Simulation summary

| compound | symmetry | case | theory | remark | isotropic hyperfine interaction with the ²⁹Si nucleus [MHz] | silicon-29 dipolar hyperfine coupling constant (A∥ − A_iso)/2 [MHz] |
|---|---|---|---|---|---|---|
| diamond cubic Si | Fd-3m | Ni on Si's site, charge -2, spin 1, about C3v symmetry, nucleus: Si with 4 Si at 2.36 to 2.37 Å, 3.8 Å from the atom with the most spin, mean of 6 alike | PBEsol on HSE06 geometries | the isotropic part lacks core polarization | -14.0 | -1.65 |